DFT results

| Compound | Space group | Functional | Calculated energy band gap [eV] |
|---|---|---|---|
| Ga₃PAs₂ | #119 | r²SCAN | 1.38 |